ZrCl4 adsorbed on a bare anatase TiO2(101) slab, adsorbed as the whole molecule, 0.86 per square nanometre
functional: r²SCAN+rVV10
length of the shortest adsorbate-to-surface Zr-O bond: 2.09 angstrom
length of the shortest adsorbate-to-surface Cl-Ti bond: 2.48 angstrom
largest-magnitude change in Zr-Cl bond length on adsorption (signed): 0.268 angstrom

Zr(NEtMe)4 adsorbed on dried amorphous SiO2, with strained, exposed Si and 1.4 free OH per nm², adsorbed as the whole molecule, 0.69 per square nanometre
functional: r²SCAN+rVV10
remark: one small patch, and a learned potential made the glass; the surface is metastable, as it has a lower form; at best metastable, as a reacted form is lower in r2SCAN+rVV10
length of the shortest adsorbate-to-surface Zr-O bond: 2.36 angstrom
length of the shortest adsorbate-to-surface N-Si bond: 1.82 angstrom
largest-magnitude change in Zr-N bond length on adsorption (signed): 0.342 angstrom
largest-magnitude change in C-N bond length on adsorption (signed): 0.039 angstrom
largest-magnitude change in C-H bond length on adsorption (signed): -0.012 angstrom